| formula | space group | system | theory | remark | result |
|---|---|---|---|---|---|
| baddeleyite (ZrO$_{2}$) | - | Ti$_{Zr}$ center, charge +1, spin 1/2, about C1 symmetry, nucleus: Zr with 7 O at 2.04 to 2.26 Å, 2.26 Å from the atom with the most spin | HSE06 | hardly checked against measurements for such a metal; a lower, rearranged state exists; the isotropic part is numerically unsure by about 3 MHz; the isotropic part lacks core polarization | ⁹¹Zr isotropic hyperfine coupling constant 8.30 MHz |
| clean Si-Co-Si trilayer-terminated CoSi$_{2}$(111) | - | surface Si atom (bonded to 3 Co and 2 Si, and to Cl of the adsorbate; level with the adsorbate-free surface's top heavy atom; one of 2 alike) beside intact adsorbed InCl3, coverage 0.91 per nm² | r2SCAN on r2SCAN+rVV10 geometries | at best metastable, as a reacted form is lower | Bader effective charge of silicon in the ground state 0.88 e; net Bader charge of the core-ionized silicon atom, core-hole charge included -0.06 e |
| Ga$_{2}$O$_{3}$ with an amorphous structure | - | O atom (bonded to 3 Ga; 3.63 Å from the defect) at interstitial H (charge -1; as a hydroxyl; nearest metals Ga at 2.2 Å, Ga at 2.7 Å, Ga at 3.0 Å, Ga at 3.2 Å and Ga at 3.3 Å) | HSE06 on r2SCAN geometries | such values missed their lab check; a learned potential made the glass; metals trap two of the electrons, and in HSE06 such forms are almost never as stable as charge +1; includes a lasting rearrangement of the glass | ¹⁷O quadrupole coupling C_Q (eQV_zz/h) 3.33 MHz |
| reaction [Al(C$_{4}$H$_{5}$O$_{6}$)(H$_{2}$O)$_{4}$]²⁺ ⇌ [Al(C$_{4}$H$_{4}$O$_{6}$)(H$_{2}$O)$_{4}$]⁺ + H⁺ in aqueous solution | - | ligand, in any protonation state: L-tartrate | ωB97M-V/SMD//B3LYP-D4 with 12 explicit outer waters | this method missed its lab check; the method's mean absolute error on like measurements is 1.6 log units | pKa value at 25 °C 0.2; standard Gibbs energy of reaction (Δ$_{r}$G°) at 25 °C 0.9 kJ/mol |
| rearranged OH-terminated amorphous InGaZnO$_{4}$ after adsorption of 3.4 HF/nm² | - | reaction HF(g) → HF(surface, split or whole), 1.16 nm² cell | HSE06//r2SCAN+rVV10 | not checked against measurements; a rebuilt layer, which a real surface needn't reach; one patch of a glass that a learned potential made | mean reaction energy between zero coverage and this coverage -1.16 eV; mean ΔE$_{rxn}$ from 1.7 nm⁻² up to this coverage -0.94 eV |
| gas-phase reaction Si(CH3)3(OCH3) + cyclo[NHSiH2NHSiH2] → Si(CH3)3(NHSiH2NHSiH2OCH3) | - | second reactant: a molecular model of a silazane ring of two Si; surface modeled: silicon nitride | transition-state theory with Eckart tunneling on PBE0-D3(BJ)//ωB97X-D3(BJ) | not checked against measurements; a structure keeps a stray imaginary mode | log10(k$_{∞}$/cm³ molecule⁻¹ s⁻¹) at 100 °C -23.6; log10(k$_{∞}$/cm³ molecule⁻¹ s⁻¹) at 200 °C -22.2; log10(k$_{∞}$/cm³ molecule⁻¹ s⁻¹) at 300 °C -21.2; log10(k$_{∞}$/cm³ molecule⁻¹ s⁻¹) at 400 °C -20.6 |
| H interstitial in amorphous In-Ga-Zn-O (In:Ga:Zn = 1:4:1) | - | mean over samples, Fermi level at the conduction band minimum, against ½H2 | DD-PBE0 | a learned potential made the glass; not checked against measurements | min. E$_{f}$ over sites (charge state +1) -0.24 eV; minimum formation energy across sites in the -1 charge state, excluding non-hydride configurations at -1 -0.22 eV |
| bare Au(111) | - | ordered monolayer of the phosphonic acid C8H19O3P (R-PO(OH)2 → RPO3H* + ½ H2, R = octyl), 4.58 molecules per nm², 1 per cell | BEEF-vdW on rev-vdW-DF2 geometries | this kind of calculation missed its lab check; such changes were mostly too negative; without the herringbone reconstruction | work function difference (coated minus uncoated) -0.92 eV |
| gaseous MnCp2 | - | name: bis(cyclopentadienyl)manganese | ωB97M-V//ωB97X-D3(BJ) | - | Mn(3d) character of the attached electron's orbital at the anion's equilibrium geometry 78 %; C(2p) character of the attached electron's orbital at the anion's equilibrium geometry 20 %; RMS radius of the excess-electron orbital in the relaxed anion 1.4 angstrom |
| the second transition state in the aqueous cleavage of the Si-O bond of Si(OH)3-OSi(OSiH3)3 (a cluster model of SiO2) by F⁻ | - | 3 further explicit waters, etchant at 1 mol/L, associative path; at this point: Si-O breaks | B3LYP-D4/C-PCM | - | Si(central)–O(leaving) bond length 2.287 angstrom; magnitude of the unstable-mode frequency 156 cm⁻¹ |
| reaction SbH$_{2}$Cl(g) + e⁻ → SbH$_{2}$(g) + Cl⁻(g) | - | - | CCSD(T)//ωB97X-D3(BJ) | not checked against measurements | thermodynamic threshold energy at 0 K -0.35 eV |
| amorphous InGaZnO_x (In/Ga/Zn molar ratio 2/1/2) | - | In atom (bonded to 5 O; 3.86 Å from the defect) at interstitial H (charge +1; as a hydroxyl; nearest metals In at 2.6 Å, Zn at 2.7 Å, In at 2.7 Å, In at 2.7 Å and In at 2.8 Å) | LAK on r2SCAN geometries | such values missed their lab check, which had only other elements; a learned potential made the glass | ¹¹⁵In nuclear quadrupole coupling constant (C_Q) 162 MHz |
| Si | #227 | cleavage through a sheet of S on Si sites in the (111) plane, 1.95 S per nm² or 1 per 4 primitive cells of the plane, neutral cell, cut between atomic planes 2.36 Å apart | r2SCAN | - | traction at a rigid opening displacement of 2.2 Å 2.15 GPa |
| wurtzite GaN with 16.7% Sc on the cation sublattice | - | stress-free, one quasi-random Ga40Sc8N48 cell, lowest unconstrained path found for polarization reversal in 48 formula units | HSE06 on r2SCAN+rVV10 geometries | - | calculated band gap (at the transition state) 3.22 eV |
| CH$_{2}$CCH$_{2}$ adsorbate on the aluminum-terminated (001) face of θ-CuAl$_{2}$ | - | - | rev-vdW-DF2 | this method missed its lab check on binding energies | Gibbs adsorption energy within the harmonic approximation at 200 °C and 10 Pa -0.80 eV; Gibbs adsorption energy within the harmonic approximation at 300 °C and 10 Pa -0.53 eV; Gibbs adsorption energy within the harmonic approximation at 400 °C and 10 Pa -0.26 eV |
| Al(CH$_{2}$CHCH$_{2}$)(C$_{2}$H$_{5}$)* → Al(C$_{2}$H$_{5}$)* + CH$_{2}$CHCH$_{2}$* on Al/Rh-terminated RhAl(110) | - | - | harmonic transition-state theory on RPBE//rev-vdW-DF2 | a bond is so stretched that an adsorbate may be little more than its pieces | lg(k$_{fwd}$/s⁻¹) at 200 °C 10.3; lg(k$_{fwd}$/s⁻¹) at 300 °C 10.7; lg(k$_{fwd}$/s⁻¹) at 400 °C 11.0 |
| Hhfac adsorbed on Ir(111) | - | Hhfac: hexafluoroacetylacetone (enol) | detailed balance with unit sticking on r2SCAN+rVV10//rev-vdW-DF2 | the same calculation in rev-vdW-DF2 missed its lab check on binding energies | log10 k$_{des}$ (s⁻¹) at 200 °C -5.2; log10 k$_{des}$ (s⁻¹) at 300 °C -0.9; log10 k$_{des}$ (s⁻¹) at 400 °C 2.1 |
| clean NiSi(010) slab (Miller indices referred to the Pnma cell with b shortest) | - | F atom (bonded to C; one of 6 alike) of intact adsorbed hexafluorobutadiene, coverage 0.89 per nm² | PBEsol ΔSCF on r2SCAN+rVV10 geometries | not checked against measurements; the thin slab distorts; the surface is metastable, as it has a lower form; at best metastable, as a reacted form is lower | F 1s BE shift (adsorbate-free surface's work function added, ref. C-bound F in C$_{4}$F$_{6}$ gas, 1.31 Å from its non-H neighbor) -3.84 eV |
| reaction Nb(CH3)3Cl2(g) + 7 SiH4(g) → NbSi2(s) + 3 SiH3CH3(g) + 2 SiH3Cl(g) + 13/2 H2(g) | - | - | r2SCAN+rVV10//rev-vdW-DF2 | this method missed its lab check, putting depositions too far uphill | reaction energy without zero-point or thermal corrections -3.98 eV; reaction free energy ΔG(T = 200 °C, p$_{i}$ = 1 bar for each gas) -5.76 eV; reaction free energy ΔG(T = 300 °C, p$_{i}$ = 1 bar for each gas) -6.11 eV; reaction free energy ΔG(T = 400 °C, p$_{i}$ = 1 bar for each gas) -6.47 eV |
| (0001) graphite surface | - | one impact of a neutral 14 eV Ar atom, incident at 45° from the normal, on a line that passes 1.26 Å from C at the top and 0.43 Å from C at the top, slab at 0 K, depths below the host's highest atom, negative above it | r2SCAN molecular dynamics | one trajectory, not a mean | nearest-neighbor distance of the projectile at t = 46.8 fs 2.29 angstrom; nearest-neighbor distance of the projectile at t = 59.1 fs 2.57 angstrom; nearest-neighbor distance of the projectile at t = 71.3 fs 2.85 angstrom; nearest-neighbor distance of the projectile at t = 83.3 fs 3.16 angstrom; nearest-neighbor distance of the projectile at t = 95.3 fs 3.40 angstrom; nearest-neighbor distance of the projectile at t = 107.3 fs 3.61 angstrom |
| amorphous HfO$_{2}$ with 6.7 OH/nm² | - | reaction [C2H5O]* + HfI4 → I* + [C2H5O]HfI3 at a full inhibitor layer of ethanol (bound by EtOH + OH* → C2H5O* + H2O; 5.9 per nm²), 1.19 nm² cell, gas at 10 Pa | transition-state theory on optB88-vdW//r2SCAN+rVV10 | not checked against measurements; from a constrained structure, not a true saddle; in the adsorbed product the ligand only bridges to the surface; one patch of a glass that a learned potential made; the products lie above the transition state; with estimated vibrations | common logarithm of the rate coefficient for the reverse process (per second) at 250 °C 11.3 |
| aqueous conversion of [Hf(C3H2O4)2(H2O)3] (capped trigonal prismatic, singlet, ligand bound by 4 carboxyl O) to [Hf(C3H2O4)(C3H3O4)(OH)(H2O)3] (pentagonal bipyramidal, singlet, ligand bound by 3 carboxyl O, protonated at carboxyl O) | - | balanced by liquid water; ligand, in any protonation state: malonate | ωB97M-V/SMD//B3LYP-D4 with 12 explicit outer waters and a learned potential's vibrations | not checked against measurements; unsure by about 10 kJ/mol | standard Gibbs free energy change at 25 °C 32.0 kJ/mol |
| gas-phase dissociative electron attachment e⁻ + SiCl3(NMe2) → SiCl2(NMe2) + Cl⁻ | - | - | B2GP-PLYP-D3(BJ)//ωB97X-D3(BJ) | not checked against measurements | thermodynamic threshold energy at 0 K 1.15 eV |
| tetragonal (P42/nmc) ZrO2 with Ga on 6.25% of the cation sites and F on 3.12% of the anion sites | - | stress-free, one quasi-random Zr30Ga2O62F2 cell | r2SCAN+rVV10 | - | effective coordination number (ECN) of Ga 4.0; mean bond length at Ga sites 1.888 angstrom; effective coordination number (ECN) of Zr 6.5; mean bond length at Zr sites 2.142 angstrom; effective coordination number (ECN) of O 3.1; mean bond length at O sites 2.122 angstrom |
| chd adsorbed on Si-terminated Mo5Si3(110) | - | chd: 1,3-cyclohexadiene | detailed balance with unit sticking on r2SCAN+rVV10//rev-vdW-DF2 | the same calculation in rev-vdW-DF2 missed its lab check on binding energies | log10 k$_{des}$ (s⁻¹) at 200 °C -2.4; log10 k$_{des}$ (s⁻¹) at 300 °C 1.2; log10 k$_{des}$ (s⁻¹) at 400 °C 3.7 |
| hexagonal La2O3 | P-3m1 | F on O's site, charge 0, spin 1/2, on the O site with 6 La at a mean 2.73 Å, about C3v symmetry, nucleus: La with 7 O at 2.35 to 2.73 Å, 3.88 Å from the atom with the most spin, mean of 3 alike | r2SCAN on HSE06 geometries | this charge is never the stable one; the defect's images may have set the spin's place | spin-up minus spin-down electron count in the atom's Voronoi cell 0.002 electrons |
| Rb2Zn5Sb4 | Cmcm | r2SCAN structure, axes b < a < c | LAK + Boltzmann transport with a constant mean free path | the same calculation in r2SCAN missed its lab check; without dispersion, so weakly bound layers or chains may lie too far apart; its Fermi surface is small, so slight doping could change this greatly; it has a gap, or nearly one, in some functional, so may be no metal; so anisotropic that a polycrystal's value can lie far from the mean | effective carrier density derived from the magnitude of the averaged Hall coefficient at 295 K 0.00433 ×10²² cm⁻³; carrier Hall mobility normalised to a mean free path of 1 nm at 295 K 10.2 cm²/Vs |
| fluorinated alpha-Al$_{2}$O$_{3}$(0001), 15.3 F/nm² | - | reaction Al(NMe2)* + F* + Ga(NMe2)3(g) → Al(NMe2)2* + GaF(NMe2)2(g) at a top Al atom (originally bonded to 3 O and 3 F), 1.37 nm² cell | RPBE//r2SCAN+rVV10 | not checked against measurements; a state may be metastable | energy of reaction for ligand uptake 1.04 eV |
| amorphous InGaZnO_x (In/Ga/Zn molar ratio 1/3/6) | - | O atom (bonded to 1 In, 1 Ga and 1 Zn at 1.83 to 2.18 Å), defect-free, quenched sample 3 | r2SCAN | such values missed their lab check; a learned potential made the glass | ¹⁷O quadrupole coupling C_Q (eQV_zz/h) 5.23 MHz; electric field gradient asymmetry parameter 0.47 |
| H-loss channel forming AsBr₂⁻ in DEA to gaseous AsHBr₂ | - | - | B2GP-PLYP-D3(BJ)//ωB97X-D3(BJ) | not checked against measurements; a ground state's spin is unsure | thermodynamic threshold energy at 0 K 0.81 eV |
| monoanion [VO(O$_{2}$)(OH)$_{2}$]⁻ in water solution | - | roughly square pyramidal, singlet, ligand bound by 2 O; ligand, in any protonation state: peroxide | B3LYP-D4/C-PCM with 12 explicit outer waters | - | average V–O(ligand) bond length 1.876 angstrom; average vanadium–oxo bond length 1.605 angstrom; average vanadium–hydroxide bond distance 1.807 angstrom; no. of H-bonds donated to outer H₂O 2; no. of H-bonds accepted from outer H₂O 5 |
| amorphous InGaZnO_x (In/Ga/Zn molar ratio 1/1/4) | - | O atom (bonded to 2 In and 2 Zn; 2.52 Å from the defect) at an O vacancy (charge +2; the missing O was bonded to 2 In, 1 Ga and 1 Zn; nearest metals In at 1.9 Å, Zn at 2.0 Å, Ga at 2.4 Å, In at 2.6 Å and Zn at 3.2 Å) | LAK on r2SCAN geometries | such values missed their lab check; a learned potential made the glass | ¹⁷O quadrupole coupling C_Q (eQV_zz/h) 2.55 MHz |